## hydroxylated m-HfO2(-111) with terminal and bridging OH coverages of 2.3 and 2.3 nm⁻², surface Hf atom (bonded to 6 O, and to Cl of the adsorbate; 1.8 Å below the adsorbate-free surface's top heavy atom) beside the adsorbed product of the step O-HfCl3* + H2O → O-HfCl2(OH)* + HCl (earlier: HfCl4 binds at O-H and loses Cl as HCl), θ = 0.76 nm⁻²
r²SCAN ΔSCF on r²SCAN+rVV10 geometries results
remark: its lab check passed, but had no case like this; its calibration, in a metal, may not carry over; the product may have lower forms; less sure for a transition metal in a compound
core-level Hf 4f7/2 binding energy (from the vacuum level of the adsorbate-free surface, calibrated to one measured line): 21.52 eV

## α-cristobalite SiO2(101) slab with single (Q3) silanols at a coverage of 4.9 nm⁻², Hf atom (in C2H8HfInO3; bonded to 3 O, and to 2 O of the surface) of the adsorbed product of the step Hf-O-H* + InMe3 → Hf-O-InMe2* + CH4 (earlier: HfCl4 binds at O-H and loses Cl as HCl, then H2O replaces the grafted group's Cl with OH, releasing HCl (three times)), θ = 0.61 nm⁻²
PBEsol ΔSCF on r²SCAN+rVV10 geometries results
remark: its lab check passed, but had no case like this; its calibration, in a metal, may not carry over; the product may have lower forms; less sure for a transition metal in a compound
core-level Hf 4f7/2 binding energy (from the vacuum level of the adsorbate-free surface, calibrated to one measured line): 22.12 eV